Computed values

formula  case  method  remark  reacting Si–I bond distance at the saddle point [Å]  reacting Hf–O bond distance at the saddle point [Å]  reacting Si–O bond distance at the saddle point [Å]  reacting Hf–I bond distance at the saddle point [Å]
amorphous SiO2 with 4.1 OH per nm²  reaction O-[C4H12NSi]* + HfI4 → O-HfI3* + [C4H12NSi]I at a full inhibitor layer of bis(dimethylamino)dimethylsilane (bound by SiMe2(NMe2)2 + H* → SiC4H12N* + C2H7N; 2.1 per nm²), less one molecule per cell,, 1.45 nm² cell  r²SCAN+rVV10  one patch of a glass that a learned potential made; the reference layer relaxed to a lower form; the slab has a lower form  3.14  2.21  2.21  2.83